a-InGaO (In:Ga = 1:2), O atom (bonded to 3 Ga at 1.84 to 1.98 Å), defect-free, quenched sample 4 | r2SCAN (remark: such values missed their lab check; a learned potential made the glass) | oxygen-17 quadrupolar coupling C_Q: 5.77 MHz | quadrupole asymmetry parameter η: 0.58
MFM capacitor at V = 0 (film: Pca21 ZrO<sub>2</sub> (111), both electrodes: Ru (0001)), 6 cation planes thick, hcp Ru strained to fit the film, abrupt single-domain model, polarization counted from cubic fluorite, with 1/2 O added and 1/2 H added for each outermost cation at its top interface, polarized away from the top interface, at the interface that the polarization points away from | r2SCAN+rVV10 (remark: not checked against measurements) | maximum protrusion of film oxygen beyond the film's outermost cations: 2.18 angstrom
a-In–Ga–Zn–O with cation ratio In:Ga:Zn = 2:2:1, In atom (bonded to 5 O; 2.62 Å from the defect) at interstitial H (charge -1; as a hydroxyl; nearest metals In at 2.6 Å, Ga at 2.7 Å, In at 2.8 Å, Ga at 2.8 Å and In at 2.8 Å) | LAK on r2SCAN geometries (remark: such values missed their lab check, which had only other elements; a learned potential made the glass; metals trap two of the electrons, and in HSE06 such forms are almost never as stable as charge +1; includes a lasting rearrangement of the glass) | ¹¹⁵In nuclear quadrupole coupling constant (C_Q): -297 MHz
GaN, Mn-on-Ga substitution neighboring a Zn-on-Ga substitution, charge +1, spin 1, about Cs symmetry | HSE06 | summed spin population Σρ(Ga): 0.09 electrons | summed spin population Σρ(Mn): 2.22 electrons | summed spin population Σρ(N): -0.32 electrons | summed spin population Σρ(Zn): 0.00 electrons
a-As<sub>2</sub>Se<sub>3</sub>, reaction Se-Se + HCl → Se-Cl + H-Se of one molecule with one Se-Se bond, at one 2.36 Å bond picked for a low transition state, with the attacked Se bonded to 1 Se and 1 As, and the leaving Se to 1 Se and 1 As at an angle of 99° to the bond, at the transition state | r2SCAN+rVV10 (remark: a learned potential made the glass; other bonds change too; the highest of 2 saddles; a higher saddle may lie on the way) | interatomic distance between the attacked and leaving selenium atoms: 2.86 angstrom | Se–Cl distance (attacked atom to the molecule's Cl): 4.07 angstrom | Cl(molecule)–H(transferred) distance: 2.81 angstrom | distance between the leaving Se and the transferred H: 1.48 angstrom
2H-MoTe<sub>2</sub>, Er-on-Mo substitution | r2SCAN+rVV10 with HSE06 band edges (remark: the carriers may be the host's own; this method missed its lab check on levels) | ZPL energy for electron capture by the 0 charge state: 0.72 eV | structural relaxation energy after a defect of charge 0 captures an electron: 0.06 eV | PL FWHM (300 K, electron capture, initial charge 0): 0.13 eV
individual ruthenium adatom on a two-monolayer pseudomorphic cobalt film on Rh(111) | PBEsol (remark: it's partly embedded in the top layer; functionals disagree on its spin; the added element's arrangement is assumed) | shortest distance to an Co atom at the most stable adsorption site: 2.26 angstrom | adatom height at the lowest-energy site, relative to the outermost atom of the clean surface: 0.85 angstrom | Bader charge at the most stable site: -0.19 e | adatom local spin magnetic moment, magnitude, by Hirshfeld analysis at the energetically most favorable site: 0.94 μB
amorphous Ga2O3, Ga atom (bonded to 5 O; 2.91 Å from the defect) at interstitial H (charge +1; as a hydroxyl; nearest metals Ga at 2.5 Å, Ga at 2.5 Å, Ga at 2.7 Å, Ga at 2.9 Å and Ga at 3.1 Å) | r2SCAN (remark: such values missed their lab check; a learned potential made the glass) | C_Q(⁷¹Ga): -20.6 MHz | quadrupole asymmetry parameter η: 0.03